DFT results

crystal & symmetry & system & functional & remark & N(E) within ~0.4 eV of E$_{F}$ [states/eV per atom] & DOS spin polarization near E$_{F}$ [%] \\
\hline
MgCuZn$_{4}$O$_{6}$ & P3m1, No. 156 & -3% equibiaxial strain in (0001) & PBE & doubtful & 0.242 & -27.96 \\